Computed values

| compound | system | theory | remark | relative energy of substitutional Al, referenced to the most stable Al state there [eV] | relative energy of the substitutional Al–vacancy pair on Rh sites, referenced to the most stable Al state there [eV] |
|---|---|---|---|---|---|
| Al diffusion along the Si-terminated 3C-SiC(111)/Rh(111) coincidence interface | lattices matched 4:3 by surface cells, in-plane rotation 30°, SiC lattice strained to fit by 0.7% and 0.7% | r²SCAN | this method missed its lab check; an idealized interface | 0.00 | 1.33 |